DFT results

According to r²SCAN, a periodically ordered alloy containing 1 Ga_Ge per 16 Ge lattice sites in germanium (Fd-3m) (electrically neutral R3m cell of Ge<sub>15</sub>Ga, tensile test along [111], fully relaxed apart from the imposed strain) has an E<sub>strain</sub> at tensile strain ε = 1% of 0.9 meV per atom, an E<sub>strain</sub> at tensile strain ε = 2.5% of 5.6 meV per atom, an E<sub>strain</sub> at tensile strain ε = 5% of 22.0 meV per atom, an E<sub>strain</sub> at tensile strain ε = 7.5% of 48.4 meV per atom, an E<sub>strain</sub> at tensile strain ε = 10% of 83.2 meV per atom and an E<sub>strain</sub> at tensile strain ε = 12.5% of 125.0 meV per atom.
At the r²SCAN level, pentatungsten trisilicide (I4/mcm) (structure type W<sub>5</sub>Si<sub>3</sub>, tensile axis ∥ [110], other σ<sub>ij</sub> = 0) (remark: past the first instability in r2SCAN) shows an E<sub>strain</sub> at tensile strain ε = 12.5% of 190.3 meV per atom, an E<sub>strain</sub> at tensile strain ε = 15% of 248.5 meV per atom, an E<sub>strain</sub> at tensile strain ε = 17.5% of 306.3 meV per atom and an E<sub>strain</sub> at tensile strain ε = 20% of 361.0 meV per atom.